| Crystal | Symmetry | Method | Result |
|---|---|---|---|
| TaPd8Zn2 | C2/m | r2SCAN meta-GGA | Im ε_inter at ħω = 0.5 eV 82; Im ε_inter at ħω = 0.75 eV 48; Im ε_inter at ħω = 1 eV 43; Im ε_inter at ħω = 1.25 eV 37; Im ε_inter at ħω = 1.5 eV 31; Im ε_inter at ħω = 2 eV 29 |
| Sc₆AuAl₅ | #65 | r2SCAN meta-GGA | Im ε_inter at ħω = 3 eV 13; Im ε_inter at ħω = 5 eV 6.6 |
| Sr₂Pt₃GaAl₄ | #115 | r2SCAN meta-GGA | Im ε_inter at ħω = 3 eV 5.0; Im ε_inter at ħω = 5 eV 6.1 |
| ScHf₂Pd₃ | #123 | r2SCAN meta-GGA | Im ε_inter at ħω = 3 eV 3.9; Im ε_inter at ħω = 5 eV 13 |
| Ca₅Pd₃ | #140 | r2SCAN meta-GGA | Im ε_inter at ħω = 0.5 eV 76; Im ε_inter at ħω = 0.75 eV 46; Im ε_inter at ħω = 1 eV 29; Im ε_inter at ħω = 1.25 eV 19; Im ε_inter at ħω = 1.5 eV 17; Im ε_inter at ħω = 2 eV 9.6 |
| Nb₂MnSi₃ | #194 | r2SCAN meta-GGA | Im ε_inter at ħω = 3 eV 24; Im ε_inter at ħω = 5 eV 13 |
| Y2AgAu3 | P-3m1 | r2SCAN meta-GGA | Im ε_inter at ħω = 0.5 eV 125; Im ε_inter at ħω = 0.75 eV 68; Im ε_inter at ħω = 1 eV 30; Im ε_inter at ħω = 1.25 eV 15; Im ε_inter at ħω = 1.5 eV 12; Im ε_inter at ħω = 2 eV 9.6 |
| Sc₄AgAu₃ | #166 | r2SCAN meta-GGA | Im ε_inter at ħω = 3 eV 8.0; Im ε_inter at ħω = 5 eV 7.4 |
| Ni₂PtSe₄ | #227 | r2SCAN meta-GGA | Im ε_inter at ħω = 0.5 eV 59; Im ε_inter at ħω = 0.75 eV 48; Im ε_inter at ħω = 1 eV 36; Im ε_inter at ħω = 1.25 eV 30; Im ε_inter at ħω = 1.5 eV 26; Im ε_inter at ħω = 2 eV 18 |
| Y₅Ag₂Sb | #140 | r2SCAN meta-GGA | Im ε_inter at ħω = 0.5 eV 58; Im ε_inter at ħω = 0.75 eV 49; Im ε_inter at ħω = 1 eV 39; Im ε_inter at ħω = 1.25 eV 26; Im ε_inter at ħω = 1.5 eV 19; Im ε_inter at ħω = 2 eV 11 |
| MgBi₂ | #139 | r2SCAN+rVV10 | Im ε_inter at ħω = 0.5 eV 26; Im ε_inter at ħω = 0.75 eV 31; Im ε_inter at ħω = 1 eV 21; Im ε_inter at ħω = 1.25 eV 14; Im ε_inter at ħω = 1.5 eV 14; Im ε_inter at ħω = 2 eV 12 |
| Mg₂Au₄ZnGe | #166 | r2SCAN meta-GGA | Im ε_inter at ħω = 3 eV 8.1; Im ε_inter at ħω = 5 eV 3.6 |
| BaBiP | Cmcm | r2SCAN+rVV10 | Im ε_inter at ħω = 0.5 eV 51; Im ε_inter at ħω = 0.75 eV 19; Im ε_inter at ħω = 1 eV 7.9; Im ε_inter at ħω = 1.25 eV 4.3; Im ε_inter at ħω = 1.5 eV 3.1; Im ε_inter at ħω = 2 eV 2.1 |
| Zr3PdPt2Zn3 | P-62m | r2SCAN meta-GGA | Im ε_inter at ħω = 3 eV 12; Im ε_inter at ħω = 5 eV 10 |
| Ba2Ag2Zn15 | R-3m | r2SCAN meta-GGA | Im ε_inter at ħω = 3 eV 10; Im ε_inter at ħω = 5 eV 3.8 |
| Ca₂Rh₄InSn₃ | #115 | r2SCAN meta-GGA | Im ε_inter at ħω = 3 eV 7.6; Im ε_inter at ħω = 5 eV 5.1 |